DFT results

Calculations on a freestanding sheet of ordered FeS0.5Te0.125Se0.375 with SevenNet-0 (machine-learned potential) (remark: doubtful: the cell and its end members may not have kept one structure) yield an E_mix (reference: Fe2SSe and Fe2STe sheets of the same type) of 0.56 meV atom⁻¹.